First-principles data

crystal  symmetry  method  result
orthorhombic CdPbSe2  #26  HSE06 hybrid DFT  density ρ 5.918 g cm⁻³; mean distance to the closest neighbouring atom 2.703 Å; length of lattice vector a 4.361 Å; b lattice parameter 9.200 Å; unit-cell edge length c 6.680 Å; avg. NN distance at the Pb site (4 neighbors) 3.011 Å
hexagonal Ni3In  -  HLE17  density of states within about 0.2 eV of the Fermi energy 1.120 states/eV per atom; spin polarization near EF -23.38 %; highest spin moment of any atom 0.056 μ_B